Computed values

Task: estimate the PBEsol result for tetragonal ZrSnO4 (space group P-421m).
Answer: energy relative to the ordered I41md structure 0.008 meV atom⁻¹